Q: What does hybrid DFT (HSE06) give for monoclinic BiIn₃Se in P2₁/m (remark: doubtful: it includes the strain energy of another functional's geometry)?
A: The formation energy is -0.2 eV per atom.